H diffusing along the Σ11 (113)[1-10] STGB of fcc Al by r2SCAN meta-GGA (remark: this method missed its lab check) => energy difference between substitutional H and the most stable state of H there 0.46 eV, relative energy of interstitial H, referenced to the most stable H state there 0.00 eV
H lattice diffusion in face-centred cubic Ag by RPBE (remark: the same calculation in r2SCAN missed its lab check) => energy difference between substitutional H and the most stable state of H there 0.51 eV, relative energy of interstitial H, referenced to the most stable H state there 0.00 eV
H diffusion along the Σ11 (113)[1-10] symmetric tilt grain boundary in fcc Rh by RPBE (remark: the same calculation in r2SCAN missed its lab check) => energy difference between substitutional H and the most stable state of H there 1.20 eV, relative energy of interstitial H, referenced to the most stable H state there 0.00 eV